Calculated properties

1. CuFe3PtNi in Pmm2, at 2.5 GPa: HSE06 hybrid DFT net spin moment 1.78 μB per atom